First-principles data

Within r²SCAN+rVV10 + harmonic transition-state theory on rescaled rev-vdW-DF2 geometries and vibrations, outward diffusion of nitrogen at the ferromagnetic Co(0001) surface (N coverage 4.2 nm⁻² (2 per cell), least strongly bound atom, lowest-energy site at depth 2.15–4.3 Å → lowest-energy subsurface site at depth ≤ 2.15 Å, others stay on the surface) (remark: not checked against measurements) is found to have a log10 k (k in s⁻¹) at 200 °C of -3.7, a log10 k (k in s⁻¹) at 300 °C of -0.8 and a log10 k (k in s⁻¹) at 400 °C of 1.3.
Within rev-vdW-DF2 + harmonic transition-state theory, indiffusion of atomic nitrogen at the silicon/titanium-terminated TiSi(210) surface (axes b < c < a, the most weakly bound atom of an adsorbed layer of 10.3 N atoms/nm² (10 per cell), with the others left on the surface, from its most stable site up to 2.15 Å deep to that 2.15 to 4.3 Å deep) (remark: not checked against measurements; the layer reconstructs the surface, and other reconstructions may be lower) is found to have a log10 k (k in s⁻¹) at 200 °C of -6.3, a log10 k (k in s⁻¹) at 300 °C of -2.9 and a log10 k (k in s⁻¹) at 400 °C of -0.5.
The reaction Si-C + CH3OH → Si-OCH3 + H-C of one molecule with one Si-C bond in OSG network (SiCOH) of composition Si32C16O48H32 whose bridging units are 25% CH2 (a single typical 1.88 Å bond between the attacked Si (bound to 2 O, 2 C) and the leaving C (bound to 2 H, 2 Si, angles to the bond 107°, 108°, 118°)) was studied in transition-state theory on r²SCAN+rVV10 (remark: not checked against measurements; the glass is a bond-switching model; may be several orders of magnitude too high; no tunnelling or back reaction), where its log₁₀ of the elementary-step rate constant in s⁻¹ once the molecule has reached the bond, at 25 °C equals -28.0 and its log10 of the reaction rate per bond in s⁻¹ at 25 °C, in equilibrium with the gas at 1 bar equals -28.0.
penetration of atomic chlorine into the silicon-terminated (10-12) surface of NbSi2 (Cl areal density 1.0 nm⁻², initial state: most stable surface site, final state: most stable subsurface site no deeper than 2.15 Å) was studied in BEEF-vdW + harmonic transition-state theory on rescaled rev-vdW-DF2 geometries and vibrations (remark: not checked against measurements; a host atom moved far off its site; a lower route may have been missed; rough, as the saddle is mainly a motion of other atoms), where its log10 k (k in s⁻¹) at 200 °C equals -61.7, its log10 k (k in s⁻¹) at 300 °C equals -48.8 and its log10 k (k in s⁻¹) at 400 °C equals -39.7.
inward diffusion of O at the stepped Ru(10-15) surface (the most weakly bound atom of an adsorbed layer of 14.8 O atoms/nm² (15 per cell), with the others left on the surface, from its most stable site up to 2.15 Å deep to that 2.15 to 4.3 Å deep) was studied in r²SCAN+rVV10 + harmonic transition-state theory on rescaled rev-vdW-DF2 geometries and vibrations (remark: not checked against measurements), where its log10 k (k in s⁻¹) at 200 °C equals -15.3, its log10 k (k in s⁻¹) at 300 °C equals -10.4 and its log10 k (k in s⁻¹) at 400 °C equals -6.9.
fluorine in-diffusion at Ir(111) (the most weakly bound atom of an adsorbed layer of 5.2 F atoms/nm² (3 per cell), with the others left on the surface, from its most stable site on the surface to that 2.15 to 4.3 Å deep) was studied in r²SCAN+rVV10 + harmonic transition-state theory on rescaled rev-vdW-DF2 geometries and vibrations (remark: not checked against measurements; metastable, as a structure with another adatom moved lies lower; rough, as the saddle is mainly a motion of other atoms; the saddle leads to a state with a displaced host atom; the saddle leads to a state with another adatom moved), where its log10 k (k in s⁻¹) at 200 °C equals -57.9, its log10 k (k in s⁻¹) at 300 °C equals -45.6 and its log10 k (k in s⁻¹) at 400 °C equals -37.0.
Within BEEF-vdW + harmonic transition-state theory on rescaled rev-vdW-DF2 geometries and vibrations, inward diffusion of N at the Si-terminated ZrSi2(021) surface (axes c < a < b, the most weakly bound atom of an adsorbed layer of 4.9 N atoms/nm² (3 per cell), with the others left on the surface, from its most stable site up to 2.58 Å deep to that 2.58 to 5.16 Å deep) (remark: not checked against measurements; a lower route may have been missed) is found to have a log10 k (k in s⁻¹) at 200 °C of -12.0, a log10 k (k in s⁻¹) at 300 °C of -7.6 and a log10 k (k in s⁻¹) at 400 °C of -4.5.
outward N diffusion at the C49-TiSi2(021) surface with Si termination (axes a < c < b, the most weakly bound atom of an adsorbed layer of 4.9 N atoms/nm² (4 per cell), with the others left on the surface, from its most stable site up to 2.37 Å deep to that on the surface) was studied in BEEF-vdW + harmonic transition-state theory on rescaled rev-vdW-DF2 geometries and vibrations (remark: not checked against measurements; the real surface would probably be partly covered by its own adatoms), where its log10 k (k in s⁻¹) at 200 °C equals 5.9, its log10 k (k in s⁻¹) at 300 °C equals 7.1 and its log10 k (k in s⁻¹) at 400 °C equals 8.0.